At the harmonic transition-state theory on RPBE//rev-vdW-DF2 level, the loss of one H atom from adsorbed CH₂CHC to the Si/Ti-terminated Ti₅Si₃(0001) surface, leaving CHCHC* and H* (remark: the program warned about an electronic state) shows a decadic logarithm of the forward rate coefficient in s⁻¹ at 200 °C of 4.9, a decadic logarithm of the forward rate coefficient in s⁻¹ at 300 °C of 6.3, a decadic logarithm of the forward rate coefficient in s⁻¹ at 400 °C of 7.3 and a 300 °C reverse rate constant per site at unit coverages, log10(k/s⁻¹) of -4.5.

According to harmonic transition-state theory on r2SCAN+rVV10//rev-vdW-DF2, the reaction Zr(CH3C(CH2)CH3)CpCl2* → ZrCpCl2* + CH3C(CH2)CH3* on Al-terminated D023-ZrAl3(110) (remark: the same calculation in rev-vdW-DF2 missed its lab check on barriers; a bond is so stretched that an adsorbate may be little more than its pieces) has a decadic logarithm of the forward rate coefficient in s⁻¹ at 200 °C of 9.0, a decadic logarithm of the forward rate coefficient in s⁻¹ at 300 °C of 9.7 and a decadic logarithm of the forward rate coefficient in s⁻¹ at 400 °C of 10.2.

At the harmonic transition-state theory on rev-vdW-DF2 level, the reaction Al(CH3)2Cl* → Al(CH3)2* + Cl* on Al-terminated γ-TiAl(110) precovered with 7.3 Br per nm² (slab area 1.37 × 10⁻¹⁴ cm² per cell) (remark: this method missed its lab check on clean surfaces' barriers; the surface itself rearranges; the layer has a lower arrangement that the search missed; may include a further rebuilding of the surface; may be too fast, as any rise to the separated fragments isn't counted) shows a decadic logarithm of the forward rate coefficient in s⁻¹ at 200 °C of 6.3, a decadic logarithm of the forward rate coefficient in s⁻¹ at 300 °C of 7.3 and a decadic logarithm of the forward rate coefficient in s⁻¹ at 400 °C of 8.0.

At the harmonic transition-state theory on rev-vdW-DF2 level, the surface reaction H₂O₂(ads) → OOH(ads) + H(ads) on Ir(111) precovered with 1.9 ethylcyclopentadienyl groups per nm² (slab area 1.61 × 10⁻¹⁴ cm² per cell) (remark: this method missed its lab check on clean surfaces' barriers) shows a decadic logarithm of the forward rate coefficient in s⁻¹ at 200 °C of 10.2, a decadic logarithm of the forward rate coefficient in s⁻¹ at 300 °C of 10.6 and a decadic logarithm of the forward rate coefficient in s⁻¹ at 400 °C of 10.9.

At the harmonic transition-state theory on RPBE//rev-vdW-DF2 level, the reaction Si2H6* → 2 SiH3* on Ni/Si-terminated NiSi(111) precovered with 1.9 acac per nm² (1.54 nm² cell, acac: acetylacetonate) (remark: the path may rise further; only an estimate, as no saddle converged; the reactant is unbound in this method, so this means little) shows a decadic logarithm of the forward rate coefficient in s⁻¹ at 200 °C of 1.7, a decadic logarithm of the forward rate coefficient in s⁻¹ at 300 °C of 3.2 and a decadic logarithm of the forward rate coefficient in s⁻¹ at 400 °C of 4.3.

According to harmonic transition-state theory on rev-vdW-DF2, the reaction RhO(EtCp)* → Rh(EtCp)* + O* on Rh(100) (remark: this method missed its lab check on barriers; a bond is so stretched that an adsorbate may be little more than its pieces) has a decadic logarithm of the forward rate coefficient in s⁻¹ at 200 °C of 8.7, a decadic logarithm of the forward rate coefficient in s⁻¹ at 300 °C of 9.4 and a decadic logarithm of the forward rate coefficient in s⁻¹ at 400 °C of 9.9.

According to harmonic transition-state theory on optB88-vdW//rev-vdW-DF2, the reaction SiN(CH3)2* → N(CH3)2* + Si* on Sc/Si-terminated ScSi(010) (axes c < a < b) (remark: the same calculation in rev-vdW-DF2 missed its lab check on barriers) has a decadic logarithm of the forward rate coefficient in s⁻¹ at 200 °C of 9.8, a decadic logarithm of the forward rate coefficient in s⁻¹ at 300 °C of 10.4, a decadic logarithm of the forward rate coefficient in s⁻¹ at 400 °C of 10.8 and a 300 °C reverse rate constant per site at unit coverages, log10(k/s⁻¹) of 5.5.

According to harmonic transition-state theory on RPBE//rev-vdW-DF2, Si₃H₈* → SiH₃SiH₂* + SiH₃* on I-precovered, Si-terminated NbSi₂(101̄2) (5.2 I/nm²) (slab area 1.53 × 10⁻¹⁴ cm² per cell) (remark: an adsorbed state may be short-lived; DFT didn't follow the whole path; the reactant is unbound in this method, so this means little) has a decadic logarithm of the forward rate coefficient in s⁻¹ at 200 °C of -2.1, a decadic logarithm of the forward rate coefficient in s⁻¹ at 300 °C of 0.3 and a decadic logarithm of the forward rate coefficient in s⁻¹ at 400 °C of 2.0.

According to harmonic transition-state theory on RPBE//rev-vdW-DF2, the reaction HI* → H* + I* on Ru(0001) precovered with 1.3 PhEt per nm² (1.59 nm² cell, PhEt: ethylbenzene) has a decadic logarithm of the forward rate coefficient in s⁻¹ at 200 °C of 10.6, a decadic logarithm of the forward rate coefficient in s⁻¹ at 300 °C of 11.0, a decadic logarithm of the forward rate coefficient in s⁻¹ at 400 °C of 11.3 and a 300 °C reverse rate constant per site at unit coverages, log10(k/s⁻¹) of -7.3.

At the harmonic transition-state theory on r2SCAN+rVV10//rev-vdW-DF2 level, fluorine transfer to the surface (MoF₆* → MoF₅* + F*) on Si-terminated Mo₃Si(110) with an initial Si adatom density of 8.9 nm⁻² (slab area 1.35 × 10⁻¹⁴ cm² per cell) (remark: the same calculation in rev-vdW-DF2 missed its lab check on clean surfaces' barriers; may be too fast, as any rise to the separated fragments isn't counted; further bonds break past the saddle) shows a decadic logarithm of the forward rate coefficient in s⁻¹ at 200 °C of 8.1, a decadic logarithm of the forward rate coefficient in s⁻¹ at 300 °C of 8.8, a decadic logarithm of the forward rate coefficient in s⁻¹ at 400 °C of 9.3 and a log10 of the reactive sticking coefficient at 300 °C of 0.0.

According to harmonic transition-state theory on RPBE//rev-vdW-DF2, Al(CH₃CH(CH₂)CH₃)F* → AlF* + CH₃CH(CH₂)CH₃* on the Al-terminated NiAl(100) surface (remark: the saddle has no imaginary mode on a rigid slab; the barrier may be too low, as DFT didn't follow the whole path) has a decadic logarithm of the forward rate coefficient in s⁻¹ at 200 °C of 6.7, a decadic logarithm of the forward rate coefficient in s⁻¹ at 300 °C of 7.7, a decadic logarithm of the forward rate coefficient in s⁻¹ at 400 °C of 8.4 and a 300 °C reverse rate constant per site at unit coverages, log10(k/s⁻¹) of 4.2.

At the harmonic transition-state theory on rev-vdW-DF2 level, the reaction SiH3CH3* → SiH2CH3* + H* on Si-terminated tetragonal WSi2(112) precovered with 8.0 Cl per nm² (1.24 nm² cell) (remark: this method missed its lab check on clean surfaces' barriers; the surface itself rearranges; the layer rearranges into a lower form than its reference; the layer has a lower arrangement that the search missed; counts from the reactant's rearranged layer; the top may be too high, as its layer is in a higher form than the reactant's; may include a further rebuilding of the surface) shows a decadic logarithm of the forward rate coefficient in s⁻¹ at 200 °C of -7.9, a decadic logarithm of the forward rate coefficient in s⁻¹ at 300 °C of -4.6 and a decadic logarithm of the forward rate coefficient in s⁻¹ at 400 °C of -2.3.

According to harmonic transition-state theory on r2SCAN+rVV10//rev-vdW-DF2, the reaction SiOCH3* → CH3O* + Si* on Si-terminated ZrSi2(021) (axes c < a < b) (remark: the same calculation in rev-vdW-DF2 missed its lab check on barriers) has a decadic logarithm of the forward rate coefficient in s⁻¹ at 200 °C of -1.6, a decadic logarithm of the forward rate coefficient in s⁻¹ at 300 °C of 0.8, a decadic logarithm of the forward rate coefficient in s⁻¹ at 400 °C of 2.4 and a 300 °C reverse rate constant per site at unit coverages, log10(k/s⁻¹) of -2.6.

According to harmonic transition-state theory on r2SCAN+rVV10//rev-vdW-DF2, the reaction Ni(tmeda)Cl* + Al(CH3)2Cl2* → Ni(tmeda)(CH3)Cl* + Al(CH3)Cl2* on Al-terminated Ni2Al3(10-11) (tmeda: tetramethylethylenediamine) (remark: the same calculation in rev-vdW-DF2 missed its lab check on barriers; the barrier may be far too high, as the path may not begin at the reactant's lowest pose; further bonds break past the saddle) has a log10 of the forward rate constant in s⁻¹ at 200 °C, per site at unit coverages of -6.5, a log10 of the forward rate constant in s⁻¹ at 300 °C, per site at unit coverages of -3.3 and a log10 of the forward rate constant in s⁻¹ at 400 °C, per site at unit coverages of -1.0.

According to harmonic transition-state theory on optB88-vdW//rev-vdW-DF2, the loss of one H atom from adsorbed CH₃C(CH)C(CH₂)CH₃ to the Al/Ru-terminated RuAl(110) surface, leaving CH₃C(CH)C(CH)CH₃* and H* (remark: the same calculation in rev-vdW-DF2 missed its lab check on barriers) has a decadic logarithm of the forward rate coefficient in s⁻¹ at 200 °C of 8.9, a decadic logarithm of the forward rate coefficient in s⁻¹ at 300 °C of 9.6, a decadic logarithm of the forward rate coefficient in s⁻¹ at 400 °C of 10.1 and a 300 °C reverse rate constant per site at unit coverages, log10(k/s⁻¹) of 5.6.

According to harmonic transition-state theory on rev-vdW-DF2, the reaction cyclo[CH(SiH)CHCHCHCH]* → (Cp)* + SiH* on Si/Ti-terminated C54-TiSi2(131) (axes a < b < c) (remark: this method missed its lab check on barriers) has a decadic logarithm of the forward rate coefficient in s⁻¹ at 200 °C of 10.9, a decadic logarithm of the forward rate coefficient in s⁻¹ at 300 °C of 11.1, a decadic logarithm of the forward rate coefficient in s⁻¹ at 400 °C of 11.2 and a 300 °C reverse rate constant per site at unit coverages, log10(k/s⁻¹) of 2.0.